AsSI (P2_1/m, #11), lattice parameters set to AsSBr values
functional: MACE-MPA-0+D3(BJ) (machine-learned potential)
lowest zone-centre optic mode frequency (negative when imaginary): 66.92 cm-1

Mg3Rh2Cu (P4/mmm, #123)
functional: vdW-DF2
volume: 16 A^3/atom

LiFeSn2O6 (R3, #146)
functional: WC
remark: not the ground state; doubtful: it includes the strain energy of another functional's geometry
ΔHf: -1.6 eV/atom

CrB-type CaSi (Cmcm), -3% uniaxial strain along [100]
functional: TPSS
mean density of states in a window of roughly ±0.2 eV centred on EF: 0.468 states/eV per atom
mean Fermi velocity ⟨vF⟩: 4.041 10⁵ m/s
strain energy: 5.927 meV per atom
σ_uniaxial (tensile > 0): -2.551 GPa

InAl3P3Sb (P3m1, #156)
functional: LDA
ΔHf: -0.3 eV/atom

Li2Al (C2/m, #12)
functional: r²SCAN+SOC
volume: 17 A^3/atom

HfCr2N (P4/nmm, #129)
functional: HSE
remark: without LO-TO splitting
highest Γ-point phonon frequency: 590 cm-1

L12 FeCu3
functional: r²SCAN
remark: not the ground state
density ρ: 8.648 g cm⁻³
⟨dNN⟩: 2.558 Å
lattice parameter a: 3.617 Å
mean Fe-site bond distance (CN = 12): 2.558 Å

ScGaN2 (P2/m), -2.4% biaxial strain in the (100) plane
functional: r²SCAN
strain energy: 18.44 meV per atom
mean in-plane stress σ∥ (positive = tensile): -12.32 GPa

TaNbFe (Imma)
functional: r²SCAN
calculated VBM–CBM gap: 0.0 eV

Rb2Na2ZrS3Se (P1, #1), lattice parameters set to Cs2Na2ZrS3Se values
functional: GGA-PBEsol
remark: without LO-TO splitting
highest Γ-point phonon frequency: 378 cm-1

La4PAsBiSb (P2/m, #10)
functional: rev-vdW-DF2
calculated VBM–CBM gap: 0.0 eV